Calculated properties

formula; space group; case; functional; theoretical energy gap [eV]; expt.
AlSiTe₃; C2/m, No. 12; biaxially strained by +1.5% in the (001) plane, cell otherwise fixed; evGW@r2SCAN; 1.94; -
InGa3Al4N8; P3m1; -; LDA; 1.51; -
Ti2RuAgAl2; P-6m2; -; HSE06; 0.00; -
Al₇CdCa₂; P4mm, No. 99; -; r2SCAN+SOC; 0.00; -
V₂NbSiC₄; P3m1, No. 156; -; HSE06; 0.00; -
Ag2CuSbS4; I-4; -; HSE06; 1.10; -
HgMg₃S₄; Cmmm, No. 65; -; HSE06; 1.15; -
In5As2Sb3; I-4m2; -; HSE06; 0.18; "InAs0.4Sb0.6 (alloy, F-43m): optical gap = 0.1 eV (298 K, approximate composition of gap minimum; may be raised by Moss-Burstein shift, optical absorption)"
GeSi2; P-3m1; at 1 GPa; vdW-DF3-opt2; 0.52; -
BaSbAs; Amm2, No. 38; at 1.5 GPa; HSE06; 0.00; -
zinc blende magnesium selenide; -; biaxially strained by +2.25% in the (111) plane, cell otherwise fixed; GW (G0W0 from HSE06); 4.33; unstrained MgSe (zinc blende, F-43m): band gap = 4.05 eV (300 K)
In2B2As3Sb; Cm; -; HSE06; 0.00; -